Simulation summary

[DFT-PBEsol] SnBiSbTe4, sheet: EA = 4.31 eV